Q: What does RPBE on r²SCAN geometries give for vacancy-assisted In migration in TaN (P-62m) (substitutional on the Ta site, paired with V_Ta) (remark: not checked against measurements; activation energies built on it missed their lab check)?
A: The migration barrier within the (001) plane is 4.20 eV, the upper limit on the migration energy for diffusion in all three dimensions is 5.76 eV and the E_saddle,max (solute hops) − E_min (solute–vacancy pair) is 0.57 eV.

Task: estimate the RPBE on r²SCAN geometries result for vacancy-assisted Y migration in Al3Sc (Pm-3m) (begun from Y on an Al site and an Al vacancy, lowest pair configuration with Y relocated to an Sc site) (remark: not checked against measurements; activation energies built on it missed their lab check).
Answer: migration energy for three-dimensional diffusion 1.56 eV and E_saddle,max (solute hops) − E_min (solute–vacancy pair) 1.56 eV

Q: What does DFT-r2SCAN give for vacancy-assisted Mg migration in Ru2Al3 (I4/mmm) (substitutional on the Al site, paired with V_Al) (remark: not checked against measurements; an upper bound; activation energies built on it missed their lab check)?
A: The migration barrier within the (001) plane is 1.15 eV, the upper limit on the migration energy for diffusion in all three dimensions is 3.69 eV and the E_saddle,max (solute hops) − E_min (solute–vacancy pair) is 0.58 eV.

Q: What does optB86b-vdW on r²SCAN geometries give for W migration by the vacancy mechanism in MoC (P-6m2) (on Mo's site, paired with a vacancy of Mo) (remark: not checked against measurements; activation energies built on it missed their lab check)?
A: The migration barrier within the (001) plane is 3.43 eV, the upper limit on the migration energy for diffusion in all three dimensions is 3.49 eV and the E_saddle,max (solute hops) − E_min (solute–vacancy pair) is 3.43 eV.